According to r2SCAN meta-GGA, OsLiF6 (R-3) (evaluated at temperature T = 300 K) has a lattice thermal conductivity κ_L of an individual 100 nm crystallite along the a axis of 1.4 W/(m K), a lattice contribution to the thermal conductivity along b within one grain of size 100 nm of 1.4 W/(m K) and a κ_L ∥ c (within one 100 nm grain) of 1.5 W/(m K).